DFT results

When Nb substituting for Li at a (11-20)-oriented 180° domain wall in R3c LiNbO3 (Y-wall, charge state +4, defect site (0.25, 0.25, 0.25) in rhombohedral coordinates of the non-polar reference structure, 82 Å² wall area per defect) is calculated with HSE06 on r²SCAN+rVV10 geometries (remark: not checked against measurements; uncorrected for its images' field, which can attract the wall), the Eb (wall step through the defect, easier direction) is 1.297 eV, the domain-wall step barrier through the defect, harder direction is 1.301 eV, the highest overall energy barrier for domain-wall motion past the defect in the easier direction is 1.328 eV and the overall barrier to wall passage through the defect, higher-barrier direction is 1.411 eV.

We ran PBEsol on r²SCAN+rVV10 geometries on Be_Ga substitutional defect at the 180° DW on (10-10) in wz-GaN (zigzag inversion domain boundary (IDB*), charge state q = -1, one defect per 99 Å² of wall, planar wall motion) (remark: not checked against measurements; uncorrected for its images' field, which can attract the wall) and found that its Eb (wall step through the defect, easier direction) is 3.131 eV, its domain-wall step barrier through the defect, harder direction is 3.247 eV, its highest overall energy barrier for domain-wall motion past the defect in the easier direction is 3.436 eV and its overall barrier to wall passage through the defect, higher-barrier direction is 3.436 eV.